DFT results

Task: estimate the PBEsol, Reuss's bound at 300 K result for Cs$_{2}$KVF$_{6}$ (Fm$\bar{3}$m).
Answer: Reuss bulk modulus at 300 K by PBEsol 32 GPa